DFT results

Q: What does DFT-r2SCAN give for CdZnO₂ (I4̄2d)?
A: The volume is 14 Å³ per atom.

Q: What does DFT-HSE06 give for NaBaLaBr₆ (P3) (biaxially strained by -1% in the (0001) plane)?
A: The lattice constant a is 8.100 Å, the lattice constant c is 4.850 Å, the density is 4.691 g/cm³, the mean distance to the nearest neighbour is 3.093 Å, the shortest distance from La to its first shell of neighbours is 3.086 Å and the longest distance from La to its first shell of neighbours is 3.207 Å.

Q: What does DFT-PBEsol give for Pt3C (P6322)?
A: The density of states within about 0.2 eV of the Fermi level is 0.562 states/eV per atom.

Q: What does DFT-PBEsol give for Ba₃ZnP₂O (P4/mmm)?
A: The electron effective mass is 0.43 electron masses.

Task: estimate the optB88-vdW result for Co₃Ni₂AgIn₂ (R3m).
Answer: calculated band gap 0.0 eV

Q: What does DFT-HSE06 give for LiAgSiSSe2 (P21)?
A: The mean distance from the Li site to its 4 nearest neighbours is 2.539 Å.

Task: estimate the DFT-HSE06 result for InGaB₂As₄ (Cm) (P = 10 GPa).
Answer: onset of strong absorption (10 per μm) 2.913 eV, reflectance at 589 nm 31.22 %, refractive index at 589 nm 3.528, extinction coefficient at 589 nm 0.124, refractive index at 193 nm 2.332 and extinction coefficient at 193 nm 3.066

Task: estimate the DFT-r2SCAN result for V₃CP (Cmcm) ((001) biaxial strain, ε∥ = +1%, ε⊥ = 0).
Answer: mean distance to the nearest neighbour 2.095 Å, shortest distance from V to its first shell of neighbours 1.976 Å and longest distance from V to its first shell of neighbours 2.086 Å

Task: estimate the r2SCAN+D3(BJ) result for C₁₇H₁₃F₃O₅S (P1̄) (P = 2 GPa).
Answer: hole mass (harmonic mean over directions) 1.654 m_e

Task: estimate the SOGGA11 result for Pt₅NiSb (P4/mmm).
Answer: volume 17 Å³ per atom

Q: What does PET-OMat-S (machine-learned potential) give for Ba2CoNaN (P4/mmm)?
A: The lowest optical phonon at the zone centre (negative if imaginary) is 44.06 cm⁻¹.

Q: What does DFT-HSE06 give for MgPt2Si2 (Cmcm) (remark: doubtful: it includes the strain energy of another functional's geometry)?
A: The formation energy is -0.8 eV per atom.